Calculated properties

WNbSe2Te2 in P3m1 was studied in r2SCAN+rVV10+SOC (remark: doubtful: the average over energy may be far from the value at the Fermi level itself, and can even change the other way), where its density of states within about 0.4 eV of the Fermi level equals 0.433 states/eV per atom.